Calculated properties

Formula & Case & Functional & Remark & Intrinsic-atomic-orbital (IAO) charge of In (ground state) [e] \\
\hline
a-HfO$_{2}$/a-In$_{2}$O$_{3}$ stack & In atom (bonded to 5 O at 2.03 to 2.24 Å; 2.9 Å from the defect's centre; 2.5 Å into the amorphous In2O3 from the interface) at an O vacancy with added NH (charge +5; spin moment 1 μB; 1.3 Å into the amorphous In2O3 from the interface) in a stack & HSE06 & one small model of the interface; includes a wider rearrangement of the stack; atoms move off their sites; the passivant doesn't stay bonded at the defect & 1.25 \\